G0W0@ωB97X-D3(BJ)//ωB97X-D3(BJ) gives gaseous MoCl3(OiPr) (name: trichloro(isopropoxo)molybdenum) (remark: not checked against measurements) a binding energy of occupied level 25, counted from the highest, with levels of like energy grouped of 31.1 eV. G0W0@ωB97X-D3(BJ)//ωB97X-D3(BJ) predicts that gaseous Zn(Me-amd) (name: (N,N'-dimethylacetamidinato)zinc) (remark: not checked against measurements) has a binding energy of occupied level 25, counted from the highest, with levels of like energy grouped of 28.9 eV. G0W0@ωB97X-D3(BJ)//ωB97X-D3(BJ) gives gaseous CoCl2(NH2) (name: amidodichlorocobalt) (remark: not checked against measurements) a binding energy of occupied level 25, counted from the highest, with levels of like energy grouped of 24.8 eV, a binding energy of occupied level 26, counted from the highest, with levels of like energy grouped of 27.2 eV and a binding energy of occupied level 27, counted from the highest, with levels of like energy grouped of 28.2 eV.